{"compound": "La2PdSi3 (lanthanum palladium silicide)", "space_group": "#69", "system": "Ba(La) center (next to 4 Pd and 8 Si), sublattice concentration 1/8", "method": "SCAN+rVV10", "remark": "doubtful: it includes the strain energy of another functional's geometry", "ΔE_sub [eV]": 1.31}